DFT results

| Compound | Symmetry | Case | Method | Remark | Mean electron effective mass [electron masses] |
|---|---|---|---|---|---|
| GaS | R-3m | +2% biaxial strain in the (10-10) plane | rev-vdW-DF2 | - | 0.19 |
| MgMoN2 | P63/mmc | +1.5% biaxial strain in the (0001) plane | r²SCAN | - | 0.56 |
| Ga2S3 | Cm, no. 8 | - | GGA-PBEsol | - | 0.31 |
| rhombohedral KNbO3 | R3m, no. 160 | -3% biaxial strain in the (11-20) plane | SCAN+rVV10 | - | 0.47 |
| BeCu2I4 | I-42m, no. 121 | - | r²SCAN | - | 0.26 |
| Ga6AlInAs7Sb | Cm, no. 8 | -1.5% uniaxial strain along [001], other dimensions held | GGA-PBEsol | - | 0.03 |
| α-N | Pa-3, no. 205 | at 2 GPa | DFT-LDA | - | 1.15 |
| Ca2Y2O4IBr | P4mm, no. 99 | - | r²SCAN | - | 0.52 |
| C6H4F8N2O6 | P-1, no. 2 | - | rVV10 | doubtful | 7.71 |
| HfSnO4 | P-4m2, no. 115 | - | MS2 | - | 0.29 |
| C4H9PO4Te | Pc, no. 7 | - | rVV10 | doubtful | 2.18 |
| Y6WO12 | R-3, no. 148 | +2% uniaxial strain along [0001] | r²SCAN | doubtful | 5.85 |
| MgCdHgS3 | C222_1, no. 20 | - | r²SCAN | - | 0.18 |
| As2O3 | P-421c | - | GGA-PBEsol | - | 0.63 |
| Al4InP2Sb3 | Imm2, no. 44 | +1.5% uniaxial strain along [001], other dimensions held | r²SCAN | doubtful | 0.41 |
| PbMg5Se4Te2 | P3m1, no. 156 | - | SG4 | - | 0.84 |